DFT results

| Compound | System | Method | Remark | Ionisation energy (mean of both faces) [eV] | Electron affinity (mean of both faces) [eV] | Computed band gap (counting any surface states) [eV] |
|---|---|---|---|---|---|---|
| free-standing (100) slab of monoclinic (P21/c) HfO2 with 6 cation layers | with 1 HF taken up on each face per 27 Å² cell | HSE06 on r2SCAN+rVV10 geometries | not checked against measurements; sensitive to the arrangement of H; the k-mesh can miss a band edge | 9.11 | 3.32 | 5.79 |